First-principles data

[PBEsol] Ti2WSi2 (P4/mbm): crystallographic density Dx = 7.73 g/cm^3, formation energy with respect to competing phases = -39 meV/atom, DOS(EF) = 0.35 per eV per atom
[r2SCAN] WCo3 (P-6m2): crystallographic density Dx = 12.21 g/cm^3, formation energy with respect to competing phases = 305 meV/atom, crystal binding energy relative to isolated atoms = 5.23 eV per atom, DOS(EF) = 0.93 per eV per atom
[r2SCAN] NaSmO2 (R-3m): crystallographic density Dx = 5.78 g/cm^3, formation energy with respect to competing phases = 31 meV/atom
[r²SCAN+rVV10] zirconium tritelluride (P21/m): crystallographic density Dx = 6.67 g/cm^3, formation energy with respect to competing phases = -16 meV/atom, crystal binding energy relative to isolated atoms = 4.20 eV per atom, DOS(EF) = 0.30 per eV per atom; vs experiment: density 6970 kg/m³, or 6.97 g/cm³
[r2SCAN] V40BC16 (P1), NM calculation: crystallographic density Dx = 6.21 g/cm^3, crystal binding energy relative to isolated atoms = 5.98 eV per atom, DOS(EF) = 0.449 per eV per atom
[r2SCAN] K3YSi2O7 (P63/mmc): crystallographic density Dx = 3.05 g/cm^3, formation energy with respect to competing phases = -59 meV/atom, crystal binding energy relative to isolated atoms = 5.70 eV per atom
[r²SCAN+rVV10] ZrTeS (P-3m1): crystallographic density Dx = 5.22 g/cm^3, formation energy with respect to competing phases = 35 meV/atom, crystal binding energy relative to isolated atoms = 5.25 eV per atom, DOS(EF) = 0.26 per eV per atom
[HSEsol] NaAuTe (P63/mmc): crystallographic density Dx = 7.43 g/cm^3, formation energy with respect to competing phases = -13 meV/atom